Computed values

Zr5GaSn3 (space group P63/mcm) by PBEsol, quasi-harmonic to first order -> PBEsol coefficient of linear thermal expansion (CLTE) at 300 K, averaged over the three axes 8.7 ppm/K, mean linear CTE (300–1000 K, PBEsol) 9.1 ppm/K, average Grüneisen parameter at 300 K (PBEsol) 1.59, isochoric thermal pressure coefficient at 300 K calculated with the PBEsol functional 3.05 MPa/K
MnP-type NiSi (space group Pnma) by PBEsol, quasi-harmonic to first order -> PBEsol coefficient of linear thermal expansion (CLTE) at 300 K, averaged over the three axes 9.3 ppm/K, mean linear CTE (300–1000 K, PBEsol) 10.4 ppm/K, average Grüneisen parameter at 300 K (PBEsol) 1.62; vs lab value: NiSi (Pnma): linear thermal expansion coefficient = 12 10⁻⁶/K (approximate average for polycrystalline thin film)
Ti$_{2}$TcAl (space group Fm-3m) by PBEsol, quasi-harmonic to first order -> PBEsol coefficient of linear thermal expansion (CLTE) at 300 K, averaged over the three axes 8.4 ppm/K, mean linear CTE (300–1000 K, PBEsol) 9.1 ppm/K, average Grüneisen parameter at 300 K (PBEsol) 1.68
LaTc$_{2}$P$_{2}$ (space group I4/mmm) by PBEsol, quasi-harmonic to first order -> PBEsol coefficient of linear thermal expansion (CLTE) at 300 K, averaged over the three axes 8.8 ppm/K, mean linear CTE (300–1000 K, PBEsol) 9.4 ppm/K, average Grüneisen parameter at 300 K (PBEsol) 1.36
Yb$_{2}$Hg (space group Pnma) by PBEsol, quasi-harmonic to first order -> PBEsol coefficient of linear thermal expansion (CLTE) at 300 K, averaged over the three axes 18.6 ppm/K, average Grüneisen parameter at 300 K (PBEsol) 1.19, isochoric thermal pressure coefficient at 300 K calculated with the PBEsol functional 1.89 MPa/K
L12 TiPt$_{3}$ (space group Pm-3m) by PBEsol, quasi-harmonic to first order -> PBEsol coefficient of linear thermal expansion (CLTE) at 300 K, averaged over the three axes 8.7 ppm/K, mean linear CTE (300–1000 K, PBEsol) 9.0 ppm/K, average Grüneisen parameter at 300 K (PBEsol) 2.53, isochoric thermal pressure coefficient at 300 K calculated with the PBEsol functional 6.84 MPa/K
TmTl3 (space group Pm-3m) by PBEsol, quasi-harmonic to first order -> PBEsol coefficient of linear thermal expansion (CLTE) at 300 K, averaged over the three axes 21.6 ppm/K, average Grüneisen parameter at 300 K (PBEsol) 2.22, isochoric thermal pressure coefficient at 300 K calculated with the PBEsol functional 3.65 MPa/K
YbAl2 (space group Fd-3m) by PBEsol, quasi-harmonic to first order -> PBEsol coefficient of linear thermal expansion (CLTE) at 300 K, averaged over the three axes 14.6 ppm/K, mean linear CTE (300–1000 K, PBEsol) 15.6 ppm/K, average Grüneisen parameter at 300 K (PBEsol) 1.49
NaPdSn (space group Pnma) by PBEsol, quasi-harmonic to first order -> PBEsol coefficient of linear thermal expansion (CLTE) at 300 K, averaged over the three axes 15.1 ppm/K, mean linear CTE (300–1000 K, PBEsol) 15.7 ppm/K, average Grüneisen parameter at 300 K (PBEsol) 1.41, isochoric thermal pressure coefficient at 300 K calculated with the PBEsol functional 2.65 MPa/K
Zn$_{5}$Al (space group Cmmm) by PBEsol, quasi-harmonic to first order -> PBEsol coefficient of linear thermal expansion (CLTE) at 300 K, averaged over the three axes 27.6 ppm/K, average Grüneisen parameter at 300 K (PBEsol) 2.52
YSi (space group Pnma) by PBEsol, quasi-harmonic to first order -> PBEsol coefficient of linear thermal expansion (CLTE) at 300 K, averaged over the three axes 8.1 ppm/K, mean linear CTE (300–1000 K, PBEsol) 8.7 ppm/K, average Grüneisen parameter at 300 K (PBEsol) 1.14, isochoric thermal pressure coefficient at 300 K calculated with the PBEsol functional 1.84 MPa/K
Li2TiWO6 (space group R3) by PBEsol, quasi-harmonic to first order -> PBEsol coefficient of linear thermal expansion (CLTE) at 300 K, averaged over the three axes 13.6 ppm/K, mean linear CTE (300–1000 K, PBEsol) 15.6 ppm/K, average Grüneisen parameter at 300 K (PBEsol) 1.48